Simulation summary

| Formula | Space group | Theory | E_form [eV atom⁻¹] |
|---|---|---|---|
| sodium yttrium scandium sulfide (Na3YSc2S6) | C2/m, No. 12 | r2SCAN | -2.05 |